First-principles data

[r2SCAN] CaBiO2Cl in P21/m: rms displacement along one axis at 298 K (Ca) = 0.100 Å, rms displacement along one axis at 298 K (Bi) = 0.096 Å, rms displacement along one axis at 298 K (O) = 0.105 Å, rms displacement along one axis at 298 K (Cl) = 0.138 Å
[r2SCAN+rVV10] Mg2Al2Te2S3 in #164: rms displacement along one axis at 298 K (Mg) = 0.119 Å, rms displacement along one axis at 298 K (Al) = 0.104 Å, rms displacement along one axis at 298 K (Te) = 0.101 Å, rms displacement along one axis at 298 K (S) = 0.106 Å